DFT results

Within PBEsol, delafossite O2PdRh (-1.6% uniaxial strain parallel to [0001]) is found to have a volume of 11.8 A^3/atom.
Within rSCAN, TaS2 [P21/c] is found to have an electronic DOS in a window of about ±0.4 eV centered on the Fermi energy of 0.298 states/eV per atom.
Cu4Ni5SbSn2 [P3m1, #156] was studied in MACE-MPA-0 (machine-learned potential) (remark: without LO-TO splitting), where its highest phonon wavenumber at q = 0 (without LO–TO splitting) equals 205 cm^-1.
Within TM, Bi2C4O16Rb6S [Fd-3, #203] (remark: doubtful: it includes the strain energy of another functional's geometry) is found to have a formation enthalpy of -1.52 eV atom⁻¹.
CCl2F2 (R-12) [Fdd2, #43] (under 2 GPa pressure) was studied in HSE06+BSE (remark: doubtful: the result may have an error that comes from the set-up or the analysis), where its spectral position of the lowest-energy bright exciton equals 5.074 eV.
Within r2SCAN, In2N4SnZn [Pm, #6] (with the lattice vectors of ZnGa2SnN4) is found to have a mean nearest-neighbor separation of 1.966 angstrom and a mean In-site bond distance (CN = 4) of 2.044 angstrom.
Ge2Sb4SeTe7 [Pm] (+3.38% shear strain between [010] and [001]) was studied in B3LYP (remark: doubtful), where its computed band gap equals 0.83 eV.
Within PBEsol, O6Pb2SnTi [P4mm, #99] is found to have a me* of 0.49 m_0.
Within PBEsol, Hf5Te4 [I4/m, #87] (+1% (001) biaxial strain) is found to have a volume of 23.6 A^3/atom.
Ti2TaNbNi2Al10 [I4/mmm] was studied in MACE-MPA-0 (machine-learned potential), where its bulk modulus equals 139 GPa.
Within HSE06+D3, C8H4Sb2 [P21/c, #14] is found to have a computed band gap of 1.40 eV.
Within r2SCAN, Pt3Tl7 [Im-3m, #229] is found to have a volumetric mass density of 13.99 g/cm3, a mean nearest-neighbor separation of 2.895 angstrom, a unit cell dimension a of 9.856 angstrom and an average distance from the Tl site to its first coordination shell of 2.999 angstrom.